Calculated properties

| formula | system | functional | remark | transition level above valence band of amorphous GeO2 (+2/0) [eV] | transition level below conduction band of amorphous GeO2 (+2/0) [eV] | transition level above valence band of Ge (+1/0) [eV] | transition level below conduction band of Ge (+1/0) [eV] | transition level above valence band of amorphous GeO2 (+1/0) [eV] | transition level below conduction band of amorphous GeO2 (+1/0) [eV] |
|---|---|---|---|---|---|---|---|---|---|
| V_O near the GeO2/Ge(110) interface | at a depth of 0.6 Å in amorphous GeO2 from interface 1, 2-fold coordinated by Ge | HSE06 hybrid DFT | one site in one model; one charge is only metastable; this method missed its lab check | 2.53 | 2.66 | -0.84 | 1.51 | 2.36 | 2.82 |